* H_O in a-SnZnO (Sn:Zn = 1:2), sample size 10 (sites that can act as electron traps), Fermi level at EC: HSE06 (relaxed in HSE06) (remark: a learned potential made the glass; not checked against measurements) fraction of sites with stable charge state +1 90 %, fraction of sites with stable charge state -1 10 %
* H_i defect in amorphous In-Si oxide, cation ratio In:Si = 5:1, sample size 18 (sites that can act as electron traps), Fermi level at EC: HISS (remark: a learned potential made the glass; not checked against measurements) fraction of sites with stable charge state +1 100 %
* H_O in a-InSnO (In:Sn = 9:1), sample size 8 (sites that can act as electron traps), Fermi level at EC: DFT (r2SCAN) (remark: a learned potential made the glass; not checked against measurements) fraction of sites with stable charge state +1 100 %
* interstitial H in amorphous In-Nb oxide (In:Nb = 5:1), 12 sampled sites that can trap electrons, Fermi level at the conduction band minimum: hybrid DFT (HSE06) (remark: a learned potential made the glass; not checked against measurements; single trapped electrons weren't searched, and may be lower in hybrids) fraction of sites with stable charge state +1 100 %